Calculated properties

hexagonal Hg2 U1 in P6/mmm, no. 191
functional: HISS
calculated electronic band gap: 0.00 eV